## scheelite-type CaMoO4 (I41/a), Mo on Ca's site
HSE06 results
donor level (+/0) above Ev: 4.06 eV
donor level (+/0) below Ec: 1.01 eV
acceptor level (0/-) above Ev: 4.37 eV
acceptor level (0/-) below Ec: 0.69 eV

## orthorhombic LaMg2NbN4 (No. 31), Zr atom occupying a La lattice site (ZrLa)
DD-RSH-CAM results
remark: further charges may be stable
donor level (+/0) above Ev: 3.53 eV
donor level (+/0) below Ec: 0.43 eV

## Ba2(BO3)Br (P-3m1), interstitial Br
r²SCAN with HSE06 band edges results
remark: further charges may be stable
acceptor level (0/-) above Ev: 0.85 eV
acceptor level (0/-) below Ec: 4.04 eV

## orthorhombic HgZnS2 (No. 31), antisite S on the Hg sublattice (SHg)
r²SCAN with HSE06 band edges results
remark: further charges may be stable
double donor level (2+/+) above Ev: 0.26 eV
double donor level (2+/+) below Ec: 1.23 eV
donor level (+/0) above Ev: 0.57 eV
donor level (+/0) below Ec: 0.92 eV
transition level (0/2-) above Ev: 1.22 eV
transition level (0/2-) below Ec: 0.27 eV

## tetragonal NdBi2O4Br (No. 123), Zr atom occupying a Nd lattice site (ZrNd)
r²SCAN with HSE06 band edges results
remark: further charges may be stable; 4f levels left out
donor level (+/0) above Ev: 2.13 eV
donor level (+/0) below Ec: 0.01 eV

## tetragonal Mg2HgZnS4 (No. 121), missing S atom (VS)
HSE06 results
remark: further charges may be stable
transition level (2+/0) above Ev: 1.43 eV
transition level (2+/0) below Ec: 1.36 eV

## c-BN, Be–C complex (BeB–CN)
r2SCAN results
acceptor level (0/-) above Ev: 0.92 eV
double acceptor level (-/2-) above Ev: 2.73 eV

## trigonal ScSiTe3 (No. 162), As atom occupying a Te lattice site (AsTe)
HSE06 results
acceptor level (0/-) above Ev: 0.27 eV
acceptor level (0/-) below Ec: 0.97 eV